| formula | symmetry | system | method | result | measured |
|---|---|---|---|---|---|
| OsYH6 | #119 | - | DFT-r2SCAN | theoretical density 5.68 g cm⁻³; decomposition energy (negative if stable) 186 meV/atom; atomization energy per atom 3.53 eV/atom; N(EF) 0.03 per eV per atom | - |
| V2AgKO6 | #15 | - | r²SCAN+rVV10 | theoretical density 3.91 g cm⁻³; decomposition energy (negative if stable) -3 meV/atom; atomization energy per atom 5.34 eV/atom | - |
| MgBeAs | P4/nmm | - | DFT-r2SCAN | theoretical density 3.44 g cm⁻³; decomposition energy (negative if stable) 374 meV/atom; atomization energy per atom 2.93 eV/atom; N(EF) 0.21 per eV per atom | - |
| Cu2YbP2 | #139 | - | DFT-r2SCAN | theoretical density 7.93 g cm⁻³; decomposition energy (negative if stable) 34 meV/atom; atomization energy per atom 4.01 eV/atom; N(EF) 0.55 per eV per atom | - |
| BiGeNbO6 | #149 | - | r²SCAN+rVV10 | theoretical density 6.90 g cm⁻³; decomposition energy (negative if stable) 68 meV/atom; atomization energy per atom 5.52 eV/atom | - |
| CsOCN | #46 | - | DFT-r2SCAN | theoretical density 3.40 g cm⁻³; decomposition energy (negative if stable) -21 meV/atom; atomization energy per atom 5.07 eV/atom | - |
| Y4HgTe3 | Pm-3m | - | r²SCAN+rVV10 | theoretical density 6.79 g cm⁻³; decomposition energy (negative if stable) 33 meV/atom; atomization energy per atom 4.52 eV/atom; N(EF) 0.53 per eV per atom | - |
| MgLi2Si | #194 | - | DFT-r2SCAN | theoretical density 1.52 g cm⁻³; decomposition energy (negative if stable) 22 meV/atom; atomization energy per atom 2.64 eV/atom; N(EF) 0.06 per eV per atom | - |
| half-Heusler TiFeTe | - | - | DFT-r2SCAN | theoretical density 7.70 g cm⁻³; decomposition energy (negative if stable) 150 meV/atom; atomization energy per atom 4.28 eV/atom | - |
| Cu5Pt12Pd10 | #216 | - | DFT-PBEsol | theoretical density 16.07 g cm⁻³; N(EF) 1.47 per eV per atom | - |
| NiSc | #63 | - | DFT (LDA) | theoretical density 5.64 g cm⁻³; N(EF) 0.73 per eV per atom | - |
| Be2Al2Te5 | Imm2 | - | DFT-r2SCAN | theoretical density 4.69 g cm⁻³; decomposition energy (negative if stable) 32 meV/atom; atomization energy per atom 3.39 eV/atom | - |
| KSeO2F | #62 | - | r²SCAN+rVV10 | theoretical density 3.19 g cm⁻³; decomposition energy (negative if stable) -13 meV/atom; atomization energy per atom 3.73 eV/atom | - |
| RhIrS3 | R-3 | - | DFT-r2SCAN | theoretical density 7.93 g cm⁻³; decomposition energy (negative if stable) -6 meV/atom; atomization energy per atom 4.86 eV/atom | - |
| SrP5 | #11 | - | DFT-r2SCAN | theoretical density 2.95 g cm⁻³; decomposition energy (negative if stable) 58 meV/atom; atomization energy per atom 3.61 eV/atom; N(EF) 0.36 per eV per atom | - |
| BiTlTe2 | #141 | - | r²SCAN+rVV10 | theoretical density 8.26 g cm⁻³; decomposition energy (negative if stable) 73 meV/atom; atomization energy per atom 2.75 eV/atom; N(EF) 0.19 per eV per atom | BiTlTe2 (R-3m): density 8.15 g/cm³ (X-ray density) |
| Ta2BaS4 | #26 | - | DFT-r2SCAN | theoretical density 6.72 g cm⁻³; atomization energy per atom 5.84 eV/atom | - |
| ThB4 | #127 | - | DFT-r2SCAN | theoretical density 8.42 g cm⁻³; decomposition energy (negative if stable) -137 meV/atom; atomization energy per atom 6.79 eV/atom; N(EF) 0.21 per eV per atom | density 8.45 g/cm³ (ThB4 type, theoretical, from lattice), cohesive energy 6.38 eV per atom (tetragonal, atomization energy from thermochemical data at 298 K) |
| SrC5 | #65 | - | DFT-r2SCAN | theoretical density 3.58 g cm⁻³; atomization energy per atom 6.67 eV/atom; N(EF) 0.228 per eV per atom | - |
| vacancy-ordered double perovskite SnRb2Br6 | - | - | r²SCAN+rVV10 | theoretical density 4.30 g cm⁻³; decomposition energy (negative if stable) -103 meV/atom; atomization energy per atom 2.96 eV/atom | - |
| TiGe | #62 | without spin polarization | r²SCAN+rVV10 | theoretical density 6.33 g cm⁻³; atomization energy per atom 5.15 eV/atom; N(EF) 0.21 per eV per atom | TiGe (orthorhombic, Pmm2): density 5.86 g/cm³ |
| PtPbBi | F-43m | - | r²SCAN+rVV10 | theoretical density 13.21 g cm⁻³; decomposition energy (negative if stable) 72 meV/atom; atomization energy per atom 4.10 eV/atom; N(EF) 0.61 per eV per atom | - |
| La3Sn | Pm-3m | - | r²SCAN+rVV10 | theoretical density 7.07 g cm⁻³; decomposition energy (negative if stable) -21 meV/atom; atomization energy per atom 4.62 eV/atom; N(EF) 1.26 per eV per atom | - |
| Ga5Zn4Au2Ca3 | #71 | - | DFT-r2SCAN | theoretical density 7.08 g cm⁻³; decomposition energy (negative if stable) 46 meV/atom; atomization energy per atom 2.83 eV/atom; N(EF) 0.33 per eV per atom | - |
| Ga2PdY | #63 | - | DFT-r2SCAN | theoretical density 7.58 g cm⁻³; decomposition energy (negative if stable) -22 meV/atom; atomization energy per atom 4.33 eV/atom; N(EF) 0.38 per eV per atom | - |
| CaMgPO4F | #15 | - | DFT-r2SCAN | theoretical density 3.26 g cm⁻³; decomposition energy (negative if stable) -6 meV/atom; atomization energy per atom 5.66 eV/atom | density 3.248 g/cm³ (isokite, from X-ray cell) |
| InPbI3 | #63 | - | BEEF-vdW | theoretical density 5.21 g cm⁻³ | - |
| InSnSbO6 | P312 | - | DFT-r2SCAN | theoretical density 6.81 g cm⁻³; decomposition energy (negative if stable) 53 meV/atom; atomization energy per atom 4.52 eV/atom | - |
| BiKS2 | #15 | - | r²SCAN+rVV10 | theoretical density 4.48 g cm⁻³; decomposition energy (negative if stable) 52 meV/atom; atomization energy per atom 3.31 eV/atom | - |
| BiCl3 | #147 | - | r²SCAN+D4 | theoretical density 4.77 g cm⁻³ | BiCl3 (Pna21): density 4.75 g/cm³ (given as specific gravity) |
| MoHg2O2F4 | #1 | - | r²SCAN+rVV10 | theoretical density 7.11 g cm⁻³; decomposition energy (negative if stable) -15 meV/atom; atomization energy per atom 3.85 eV/atom | - |
| MgPb2TeO6 | #225 | - | DFT-r2SCAN | theoretical density 8.64 g cm⁻³; decomposition energy (negative if stable) 6 meV/atom; atomization energy per atom 4.28 eV/atom | - |